We ran PBE+D3(BJ) on Ga$_2$TeSe (#160) and found that its lowest zone-centre optic mode frequency (negative when imaginary) is 51.00 cm^-1.
When Nb$_2$Se$_5$ (#55) is calculated with PBEsol, the lowest zone-centre optic mode frequency (negative when imaginary) is -34.54 cm^-1.
We ran MACE-MPA-0 (machine-learned potential) on Y$_2$InN$_3$ (#164) and found that its lowest zone-centre optic mode frequency (negative when imaginary) is 76.72 cm^-1.
We ran PET-OMat-S (machine-learned potential) on PbSnSeTe (#160) (ε$_{biax}$ = -2.4% in the (0001) plane) and found that its lowest zone-centre optic mode frequency (negative when imaginary) is 52.62 cm^-1.
When Ni$_2$PdCuSn$_4$ (#10) is calculated with SevenNet-l3i5 (machine-learned potential), the lowest zone-centre optic mode frequency (negative when imaginary) is 31.67 cm^-1.
When PbZnSe2 (R-3m) is calculated with SevenNet-l3i5 (machine-learned potential), the lowest zone-centre optic mode frequency (negative when imaginary) is -64.63 cm^-1.
When Nb$_2$WCrN$_4$ (#38) is calculated with PET-OMat-S (machine-learned potential), the lowest zone-centre optic mode frequency (negative when imaginary) is 116.4 cm^-1.
We ran PBEsol on In$_2$GaP$_3$ (#119) and found that its lowest zone-centre optic mode frequency (negative when imaginary) is 62.92 cm^-1.
We ran Stillinger-Weber (force field) on CdZnSSe (#156) and found that its lowest zone-centre optic mode frequency (negative when imaginary) is 93.67 cm^-1.
When CuPt-type InGaP$_2$ is calculated with PBEsol, the lowest zone-centre optic mode frequency (negative when imaginary) is 62.57 cm^-1.
We ran PET-MAD-S 1.6 (machine-learned potential) on TaVS$_5$ (#6) and found that its lowest zone-centre optic mode frequency (negative when imaginary) is 31.73 cm^-1.
When Fe$_2$Pt$_3$Ni$_3$ (#65) is calculated with MACE-MPA-0 (machine-learned potential), the lowest zone-centre optic mode frequency (negative when imaginary) is 88.46 cm^-1.